Calculated properties

Crystal, Space group, Theory, Remark, Energy relative to the Cmcm structure [meV/atom]
magnesium molybdate (MgMoO4), "I4_1/amd, #141", MS1, doubtful: it includes the strain energy of another functional's geometry, 80.20